Simulation summary

TiFe2Ga in P4/mmm; LDA (remark: doubtful: it includes the strain energy of another functional's geometry); formation energy: -0.33 eV/atom
Zr4S5Se2Te in P3m1; r2SCAN+D3(BJ); formation energy: -1.68 eV/atom